## orthorhombic InMn5 [Cmmm], +2% uniaxial strain along [010]
DFT-PBEsol results
net spin moment: 0.56 Bohr magnetons per atom

## tetragonal Pt6CrMo [P4/mmm], +3% biaxial strain in the (100) plane, other dimensions held
DFT-PBEsol results
net spin moment: 0.53 Bohr magnetons per atom

## tetragonal FeIrScB2 [I-4m2]
HISS results
net spin moment: 0.50 Bohr magnetons per atom

## tetragonal Cu7Mn [I4/mmm]
DFT-r2SCAN results
net spin moment: 0.00 Bohr magnetons per atom

## rhombohedral SnInPd4Mn2 [R-3m], spins alternating (10-10) planes
DFT-r2SCAN results
net spin moment: 0.00 Bohr magnetons per atom

## Sr2NiO3F [P4/nmm]
rMGGAC results
net spin moment: 0.14 Bohr magnetons per atom

## orthorhombic chromium diarsenide [Pnnm], spins up-up-down-down
vdW-DF-cx results
net spin moment: 0.00 Bohr magnetons per atom

## Pd8Mn [I4/mmm], spins ferromagnetic
DFT (LDA) results
net spin moment: 0.51 Bohr magnetons per atom

## RuCo2AlC [P4/mmm]
DFT-PBEsol results
net spin moment: 0.16 Bohr magnetons per atom

## trigonal AlCuF6 [P-3], -2.4% biaxial strain in the (0001) plane
SCAN+rVV10 results
net spin moment: 0.16 Bohr magnetons per atom

## tetragonal Al8Fe4Hf [I4/mmm], at 5 GPa
DFT-PBEsol results
net spin moment: 0.34 Bohr magnetons per atom

## tetragonal Ru2V2Ti2TaZr [P-4m2]
DFT (LDA) results
net spin moment: 0.00 Bohr magnetons per atom

## orthorhombic Pb3SnAl2Fe6 [Imm2], at 9 GPa
DFT-r2SCAN results
net spin moment: 1.07 Bohr magnetons per atom

## cubic Co7Mn [Fm-3m], at 6 GPa
DFT-r2SCAN results
net spin moment: 1.96 Bohr magnetons per atom

## tetragonal VBAsO [P4/nmm]
SCAN results
net spin moment: 0.67 Bohr magnetons per atom

## trigonal HfVS2Se2 [P-3m1]
DFT-HSE06 results
net spin moment: 0.17 Bohr magnetons per atom

## tetragonal SmSF [P4/nmm]
DFT-r2SCAN results
net spin moment: 1.67 Bohr magnetons per atom

## trigonal Fe2In2STe3 [P3m1]
r²SCAN+D3(BJ) results
net spin moment: 0.75 Bohr magnetons per atom

## tetragonal neptunium(IV) bromide [I4_1/amd]
DFT-HSE06 results
net spin moment: 0.60 Bohr magnetons per atom

## tetragonal manganese distannide [I4/mcm], spins parallel
AM05 results
net spin moment: 0.65 Bohr magnetons per atom

## cubic FePb2AsO6 [Fm-3m]
MS1 results
remark: not the ground state
net spin moment: 0.50 Bohr magnetons per atom

## WIrCoCu [F-43m]
DFT (LDA) results
remark: doubtful
net spin moment: 0.21 Bohr magnetons per atom

## Mn2RuAuSb2 [P-4m2], +3% uniaxial strain along [110]
DFT-PBEsol results
net spin moment: 1.18 Bohr magnetons per atom

## orthorhombic RuMn3Ti4 [Pmmm], -1.6% biaxial strain in the (001) plane
MVS results
remark: doubtful
net spin moment: 0.34 Bohr magnetons per atom

## trigonal MnYCsCl6 [P312]
PBEsol+SOC results
net spin moment: 0.56 Bohr magnetons per atom

## NbCoNiAl [F-43m], -1% biaxial strain in the (001) plane
revTPSS results
net spin moment: 0.31 Bohr magnetons per atom

## tetragonal CoFe3Hf4 [P4/mmm]
PBEsol+SOC results
net spin moment: 0.08 Bohr magnetons per atom

## FeCo2Rh [I-4m2]
DFT-PBEsol results
net spin moment: 1.48 Bohr magnetons per atom

## tetragonal gadolinium oxytelluride [I4/mmm]
PBEsol+U results
net spin moment: 2.80 Bohr magnetons per atom

## FePtAuCu [I-4m2]
DFT (LDA) results
net spin moment: 0.86 Bohr magnetons per atom

## LaCoZn3 [Pm-3m], at 10 GPa
DFT-PBEsol results
net spin moment: 0.00 Bohr magnetons per atom

## CrRh3 [Pm-3m], +2.4% uniaxial strain along [111]
DFT-r2SCAN results
net spin moment: 0.44 Bohr magnetons per atom